Calculated properties

Compound; Case; Method; Result
[Hf(C4H2O4)(OH)2(H2O)5] species in an aqueous medium; "dodecahedral, singlet, ligand bound by 1 carboxyl O; ligand, in any protonation state: maleate"; ωB97M-V/SMD//B3LYP-D4 with no outer waters; "IAO partial charge of Hf 1.71 e; intrinsic atomic orbital charge on the maleate ligand -1.36 e; mean IAO partial charge on the H₂O ligands 0.13 e; mean IAO partial charge on the OH ligands -0.50 e; most positive H atomic charge (IAO) 0.432 e"
aqueous species Hf(H2PO4)2(H2O)6²⁺; "dodecahedral, singlet, ligand bound by 2 phosphoryl O, protonated at phosphoryl O ×4; ligand, in any protonation state: phosphate"; ωB97M-V/SMD//B3LYP-D4 with no outer waters; "IAO partial charge of Hf 1.80 e; average IAO charge per H2PO4 ligand -0.53 e; mean IAO partial charge on the H₂O ligands 0.21 e; most positive H atomic charge (IAO) 0.449 e"